DFT results

Q: What does r2SCAN give for CS2Sc4Se (P2/m, monoclinic)?
A: The 11 component of the elastic stiffness tensor in Voigt notation is 201 GPa, the 12 component of the elastic stiffness tensor in Voigt notation is 50.5 GPa, the 13 component of the elastic stiffness tensor in Voigt notation is 63.6 GPa, the 22 component of the elastic stiffness tensor in Voigt notation is 222 GPa, the 23 component of the elastic stiffness tensor in Voigt notation is 64.7 GPa and the 33 component of the elastic stiffness tensor in Voigt notation is 201 GPa.

Q: What does r2SCAN give for Ge4Ir3Mg2Ni (P-4m2, tetragonal)?
A: The compression modulus is 148 GPa.